{"compound": "AuBNI", "space_group": "P3m1", "method": "r²SCAN", "density of states N(E) averaged over approximately EF ± 0.2 eV [states/eV per atom]": 0.197, "⟨vF⟩ [10⁵ m/s]": 2.225}